Simulation summary

With HSE06, we obtain for Ag incorporated on the Pt sublattice (Ag_Pt) in tetragonal WMoPt2 [P4/mmm, #123] (1-in-16 replacement) a D(E) averaged from about 0.4 eV below to about 0.4 eV above E_F of 0.507 states/eV per atom.

With r²SCAN+SOC, we obtain for Al incorporated on the Ge sublattice (Al_Ge) (site 3 of 10) in monoclinic Ge10Si5C [Pm, #6] (1-in-20 replacement) (remark: doubtful: it includes the strain energy of another functional's geometry) a substitution energy E_sub of -0.12 eV.